Relaxed structures from a DFT study of a free-standing (100) film of 6 cation layers cut from antipolar orthorhombic (Pbca) HfO2; indexed on a 10.0 × 5.2 × 5.0 Å cell, at +3% biaxial strain, bare

They can include metastable forms, forms that only their symmetry keeps from distorting, and reference structures, such as a clean host or a free molecule. Many lattices were held, and may come from another functional. Learned potentials proposed many of the starting structures, and made any amorphous part.

A film (12 Hf and 24 O atoms), relaxed in r2SCAN+rVV10:
36
Lattice="5.1928 0 0 0 5.3718 0 0 0 29.1" pbc="T T F"
O 0.507 0.722 7.012
O 3.103 3.408 7.012
Hf 1.857 2.099 7.798
Hf 4.453 4.785 7.798
O 2.954 0.553 8.54
O 0.357 3.239 8.54
O 2.469 2.674 9.751
O 5.065 5.36 9.751
Hf 3.552 1.151 10.523
Hf 0.956 3.837 10.523
O 5.05 2.328 11.317
O 2.454 5.014 11.317
O 2.774 1.91 12.401
O 0.178 4.596 12.401
Hf 1.686 0.397 13.204
Hf 4.282 3.083 13.204
O 0.168 1.558 14.01
O 2.764 4.244 14.01
O 2.431 1.13 15.089
O 5.027 3.816 15.089
Hf 0.912 2.291 15.896
Hf 3.509 4.977 15.896
O 5.017 0.778 16.698
O 2.421 3.463 16.698
O 2.741 0.36 17.783
O 0.145 3.045 17.783
Hf 4.239 1.536 18.577
Hf 1.643 4.222 18.577
O 0.129 0.013 19.349
O 2.726 2.699 19.349
O 4.837 2.134 20.56
O 2.24 4.82 20.56
Hf 0.741 0.587 21.302
Hf 3.337 3.273 21.302
O 2.09 1.965 22.088
O 4.687 4.651 22.088
